Sr₂Pd₃CuBi₄ (P4̄m2, No. 115) by optB86b-vdW -> density of states within about 0.2 eV of the Fermi energy 0.451 states/eV per atom
W₂Co₃PtNi₂ (Pmm2, No. 25), uniaxial [001] strain of +1.5% by AM05 -> density of states within about 0.2 eV of the Fermi energy 0.775 states/eV per atom